Simulation summary

tetragonal Co4MoSc3 [P4/mmm, no. 123] was studied in DFT-PBEsol, where its formation energy equals -0.2 eV atom⁻¹.
Within DFT (LDA), Mg2ZrTaN4 [Imma] (Imma order with 62% unlike pairs) (remark: doubtful: it includes the strain energy of another functional's geometry) is found to have a formation energy of -1.8 eV atom⁻¹.
Within DFT (LDA), tetragonal TiCuCdSe4 [I-4, no. 82] is found to have a formation energy of -0.5 eV atom⁻¹.
Zr2FeIn3 [P63/mmc] was studied in MACE-MPA-0 (machine-learned potential) (remark: not the ground state), where its formation energy equals 0.0 eV atom⁻¹.
Within DFT-PBEsol, Bi2AsS2 [C2/m] is found to have a formation energy of -0.2 eV atom⁻¹.
Within TPSS, trigonal W3SnS3Se5 [P3m1, no. 156] (remark: doubtful: it includes the strain energy of another functional's geometry) is found to have a formation energy of -0.4 eV atom⁻¹.
Within PET-OMat-S (machine-learned potential), rhombohedral VMn3Ag3Te8 [R-3m, no. 166] is found to have a formation energy of -0.2 eV atom⁻¹.
monoclinic Ga2SeS [P21/m, no. 11] was studied in MS-PBEl (remark: doubtful: it includes the strain energy of another functional's geometry), where its formation energy equals -0.6 eV atom⁻¹.
Within DFT-r2SCAN, orthorhombic In5Pd2Ba [Immm, no. 71] is found to have a formation energy of -0.6 eV atom⁻¹.
monoclinic Pb2Sn2Zn2Ba3 [Cm, no. 8] was studied in DFT-PBEsol, where its formation energy equals -0.5 eV atom⁻¹.
Hg3GeO4 [P1] was studied in DFT-r2SCAN, where its formation energy equals -0.9 eV atom⁻¹.
87R-SiC [R3m, no. 160] was studied in DFT (LDA) (remark: doubtful: it includes the strain energy of another functional's geometry), where its formation energy equals -0.3 eV atom⁻¹. As measured, SiC (3C, F-43m) has a formation enthalpy of -62.7 kJ/mol, or -0.325 eV/atom (298 K).
Within r2SCAN+rVV10, cubic NiV [Pm-3m, no. 221] is found to have a formation energy of 0.0 eV atom⁻¹.
Within MS1, tetragonal Al4NiRh3 [P4/mmm, no. 123] is found to have a formation energy of -1.1 eV atom⁻¹.
Within vdW-DF-C09, trigonal Al2LuYO6 [P-3m1, no. 164] (remark: doubtful: it includes the strain energy of another functional's geometry) is found to have a formation energy of -3.6 eV atom⁻¹.
rhombohedral Ge7Si2C [R3m, no. 160] was studied in SOGGA, where its formation energy equals 0.3 eV atom⁻¹.
C10H8I2N2Pt [C2/c] was studied in DFT-PBEsol (remark: doubtful: it includes the strain energy of another functional's geometry), where its formation energy equals -0.1 eV atom⁻¹.
trigonal Bi2ZrHf3P2 [P3m1, no. 156] was studied in PET-OMat-S (machine-learned potential), where its formation energy equals -0.8 eV atom⁻¹.
Fe10SnGe [C2/m] was studied in DFT-PBEsol, where its formation energy equals 0.0 eV atom⁻¹.
Within DFT-PBEsol, high-pressure cubic PdF2 is found to have a formation energy of -1.0 eV atom⁻¹. Experimentally, it has a formation enthalpy of -495 kJ/mol (cubic (fluorite-type)).
Within DFT-HSE06, orthorhombic Hg4Y2Ba [Immm, no. 71] is found to have a formation energy of -0.5 eV atom⁻¹.
orthorhombic Pb4BaTe5 [Immm, no. 71] was studied in DFT (LDA) (remark: doubtful: it includes the strain energy of another functional's geometry), where its formation energy equals -0.6 eV atom⁻¹.
tetragonal In3Ru [P42/mnm, no. 136] was studied in DFT-r2SCAN, where its formation energy equals -0.2 eV atom⁻¹.
Within vdW-DF-cx, tetragonal Cu2MnMgN [P4/mmm, no. 123] (remark: doubtful: it includes the strain energy of another functional's geometry) is found to have a formation energy of 0.0 eV atom⁻¹.
Within MACE-MPA-0 (machine-learned potential), cubic IrLiCs2O6 [Fm-3m, no. 225] is found to have a formation energy of -1.2 eV atom⁻¹.
Within LAK, cubic Ga4Sb3N [Pm-3m, no. 221] is found to have a formation energy of 0.6 eV atom⁻¹.
tetragonal RuRh6Cr [P4/mmm, no. 123] was studied in DFT-PBEsol, where its formation energy equals 0.0 eV atom⁻¹.
Within DFT (LDA), tetragonal In2AuTi [P4/mmm, no. 123] is found to have a formation energy of -0.3 eV atom⁻¹.
trigonal NbTaBa4O9 [P3c1, no. 158] was studied in MACE-MPA-0 (machine-learned potential), where its formation energy equals -3.0 eV atom⁻¹.
cubic TiY3O [Pm-3m, no. 221] was studied in LAK, where its formation energy equals -1.2 eV atom⁻¹.
orthorhombic Al6Zn6Y2Gd [Fmmm, no. 69] was studied in PET-OMat-S (machine-learned potential), where its formation energy equals -0.4 eV atom⁻¹.
rhombohedral VAl3O7 [R3m, no. 160] was studied in SCAN+rVV10 (remark: doubtful: it includes the strain energy of another functional's geometry), where its formation energy equals -3.1 eV atom⁻¹.